Computed values

According to vdW-DF3-opt1, tetragonal Na5CuN2 (I4/mmm) (at 4 GPa) has a density of states within about 0.2 eV of the Fermi level of 0.358 states/eV per atom.